{"formula": "rearranged form of amorphous InGaZnO4 with OH, then modified (OH replaced by Br: 3.4 per nm²)", "case": "recoil ejection of Zn from the surface, kick along the outward normal to the Zn atom, which has 3 Zn-O and 1 Zn-Br bonds to the surface and lies 1.80 Å below the highest atom, 1.16 nm² cell at 0 K, one trajectory after a recoil of 13.34 eV", "xc": "r2SCAN molecular dynamics", "remark": "a learned potential made the glass", "kinetic energy of the Zn along the normal (at 8.54 fs) [eV]": 12.51, "kinetic energy of the Zn along the normal (at 17.52 fs) [eV]": 10.61, "kinetic energy of the Zn along the normal (at 26.52 fs) [eV]": 8.94, "kinetic energy of the Zn along the normal (at 37.02 fs) [eV]": 7.79, "kinetic energy of the Zn along the normal (at 47.52 fs) [eV]": 6.67, "kinetic energy of the Zn along the normal (at 59.52 fs) [eV]": 5.21}